First-principles data

Calculations on ordered In0.75Ga0.25As0.25Sb0.75 (Cm) (uniaxial strain ε = -0.75% along [100]) with PET-OMat-S (machine-learned potential) yield an atomic volume of 32.9 Å^3/atom.